{"compound": "rhombohedral perovskite lanthanum aluminium oxide", "system": "-0.8% strain applied along the [0001] axis", "method": "r²SCAN", "remark": "without LO-TO splitting", "top zone-centre optical mode [cm⁻¹]": 772}
{"compound": "Mg5STe4", "space_group": "I-4", "method": "GGA-PBEsol", "remark": "without LO-TO splitting", "top zone-centre optical mode [cm⁻¹]": 308}
{"compound": "AlZnZr2", "space_group": "P4/mmm", "method": "GGA-PBEsol", "remark": "without LO-TO splitting", "top zone-centre optical mode [cm⁻¹]": 293}
{"compound": "TiVW2", "space_group": "P4/mmm", "method": "GGA-PBEsol", "remark": "without LO-TO splitting", "top zone-centre optical mode [cm⁻¹]": 299}